DFT results

1. Ta3MoN2 (#156), biaxially strained by -3% in the (0001) plane: PET-MAD-S 1.6 (machine-learned potential) volume per atom 12.7 Å^3/atom
2. B20 CrGe (#198): optB86b-vdW near-Fermi-level density of states (DOS, window half-width ≈ 0.2 eV) 0.996 states/eV per atom, spin polarization near E_F 27.23 %, maximum local spin moment 0.742 Bohr magnetons
3. IrPd5 (#12): PBEsol average Pd-site bond length (12 nearest neighbors) 2.736 angstrom
4. LaEuMn2O6 (#123): PET-OMat-S (machine-learned potential) volume per atom 11.9 Å^3/atom
5. KU2S6 (#71): PBEsol calculated E_gap 0.00 eV
6. Au3Cu (Pm-3m), +2% biaxial strain in the (111) plane: PBEsol ⟨σ_∥⟩ (tension positive) 3.366 GPa
7. Ta2W2Co (I4/mmm): PBEsol (remark: not the ground state) speed of sound (shear waves, polycrystal) 2.262 km s⁻¹, Debye temperature from elastic constants 304.3 K
8. C6H4Br2O2Se (#7), 0.5 GPa: r2SCAN+D3(BJ)-ATM calculated smallest valence-to-conduction band gap at the same k-point 3.209 eV